{"compound": "AlCd₂AgSe₄", "space_group": "#121", "system": "neutral V_Al, supercell of 32 atoms", "method": "r2SCAN", "average outward breathing displacement of the defect's nearest neighbours [Å]": -0.068, "displacement d_max of the most displaced host atom [Å]": 0.183}